MS2 run on ZrWSi [Ima2, no. 46] (remark: doubtful: it includes the strain energy of another functional's geometry) finished: energy of formation = -0.33 eV/atom
PBE+D3(BJ) run on ordered W₀.₂₅Mo₀.₇₅S₀.₂₅Se₁.₇₅ [P3m1, no. 156] finished: energy of formation = -0.69 eV/atom
PBEsol run on SnHgS₂ [P-4m2, no. 115] finished: energy of formation = -0.12 eV/atom
r²SCAN+D3(BJ) run on Ag₂Bi₂SO₃ [Imm2, no. 44] finished: energy of formation = -0.64 eV/atom